Task: estimate the HSE06@PBE result for a neutral Pb vacancy in a sheet of Sn3PbO4 (32-atom cell).
Answer: calculated maximum bandgap in the neighbourhood of the Fermi energy 2.088 eV and calculated E_LUMO − E_HOMO 1.526 eV